We ran DD-RSH-CAM on CdI2-type SiS2 (space group P-3m1) and found that its calculated band gap is 2.4 eV.
We ran r2SCANh on tetragonal CuNa2RbO2 (space group No. 107) (cell parameters taken from KNa2CuO2) and found that its calculated band gap is 3.0 eV.
When orthorhombic gallium oxide (Ga2O3) (space group No. 62) is calculated with B3LYP+SOC, the calculated band gap is 3.7 eV. Measurements on Ga2O3 (C2/m) find a band gap of 4.9 eV (bulk).
We ran hybrid DFT (HSE06) on tetragonal PbZn2AuCa (space group No. 107) and found that its calculated band gap is 0.0 eV.
When InGaBP3 (space group P3m1) (-1% biaxial strain in the (0001) plane) is calculated with mTASK, the calculated band gap is 1.0 eV.
When monoclinic InLi5O4 (space group No. 10) is calculated with hybrid DFT (HSE06), the calculated band gap is 5.0 eV.
We ran PBE0 on orthorhombic AuLaSrSTe2 (space group No. 63) and found that its calculated band gap is 2.1 eV.
We ran mTASK on orthorhombic SnInF5 (space group No. 71) and found that its calculated band gap is 3.9 eV.
When monoclinic InAlAg2Sc2 (space group No. 6) is calculated with DFT-PBEsol (remark: doubtful: it relaxed to a cell whose proportions differ from the given one's by over 8%), the calculated band gap is 0.0 eV.
We ran HSE12s on rhombohedral Si5C3 (space group No. 160) (uniaxial strain ε = +2% along [0001]) and found that its calculated band gap is 0.0 eV.
We ran r2SCAN+D3(BJ)-ATM on tetragonal PdSr3Ba (space group No. 107) and found that its calculated band gap is 0.0 eV.
We ran DFT (r2SCAN) on orthorhombic HfSc2Te4 (space group No. 65) (under biaxial strain of +2% in the (001) plane, other dimensions fixed) and found that its calculated band gap is 0.0 eV.
When tetragonal diplatinum silicide (uniaxial strain ε = -2% along [001]) is calculated with r2SCAN+SOC, the calculated band gap is 0.0 eV.
We ran hybrid DFT (HSE06) on hexagonal Pt3SrSi2 (space group No. 191) and found that its calculated band gap is 0.0 eV.
We ran DFT (r2SCAN) on In3GaN2As2 (space group P3m1) and found that its calculated band gap is 0.0 eV.
When YAgS2 (space group P2/m) is calculated with DFT (r2SCAN), the calculated band gap is 2.4 eV.
When trigonal MgCdSSe (space group No. 156) is calculated with hybrid DFT (HSE06), the calculated band gap is 2.8 eV.
When rhombohedral Al4InSb3As2 (space group No. 160) is calculated with DFT-PBEsol, the calculated band gap is 0.4 eV.
When tetragonal Al2CuSe4 (space group No. 121) is calculated with DFT (r2SCAN), the calculated band gap is 0.0 eV.
When tetragonal tungsten trioxide (WO3) (space group No. 113) (under biaxial strain of -2.25% in the (100) plane, other dimensions fixed) is calculated with DFT (r2SCAN) (remark: doubtful: the cells may differ in a second way, such as a distortion that only some of them made, so their differences needn't come from the stated change), the calculated band gap is 1.6 eV. Experiment gives unstrained WO3 (monoclinic I (γ-WO3), P21/c) a band gap of 2.71 eV (powder, quasi-cubic crystals, mixed {002}, {200}, {020} facets).
We ran r2SCANh+SOC on cubic cadmium peroxide (biaxially strained by -2.4% in the (110) plane) and found that its calculated band gap is 2.8 eV.
When trigonal AlGa2N2As (space group No. 156) is calculated with WC, the calculated band gap is 0.0 eV.
When hexagonal Mn3Ge (space group No. 194) (biaxially strained by +2.4% in the (0001) plane) is calculated with PBEsol+DMFT, the calculated band gap is 0.0 eV. When unstrained Mn3Ge (phase not stated) is measured, the band gap is 0 eV (a metal, no gap).
When monoclinic lutetium(III) telluride (Lu2Te3) (space group No. 11) is calculated with DD-RSH-CAM, the calculated band gap is 1.7 eV.